Calculated properties

r²SCAN+rVV10 gives a single Ru atom adsorbed on a pseudomorphic Zn bilayer on Cu(100) (remark: not checked against measurements; the search for paths was incomplete; a lower site may have been missed; the adatom is metastable, as it's lower once it enters or rearranges the surface; it may sink or react before it hops; the adatom is partly embedded, or the surface buckles under it; the added element's arrangement is assumed) an E_a for hopping along the second-fastest diffusion direction of 0.410 eV and an adatom–substrate atom exchange barrier of 0.118 eV.
r²SCAN+rVV10 gives a lone In ad-atom directly on NiAl(110), with no layer in between (remark: this method missed its lab check on barriers; a lower route may have been missed) an E_a for hopping along the second-fastest diffusion direction of 0.378 eV.
PBEsol gives a lone Cr ad-atom directly on InAs(110), with no layer in between (remark: the same calculation in r2SCAN+rVV10 missed its lab check on barriers; the adatom is metastable, as it's lower once it enters or rearranges the surface; it may sink or react before it hops; it lies within the top layers, so is no ordinary adatom; the saddle lies beneath the surface) an E_a for hopping along the second-fastest diffusion direction of 0.569 eV.
PBEsol predicts that a lone S ad-atom directly on InP(110), with no layer in between (remark: the same calculation in r2SCAN+rVV10 missed its lab check on barriers; probably depends on the cell's size) has an E_a for hopping along the second-fastest diffusion direction of 0.801 eV.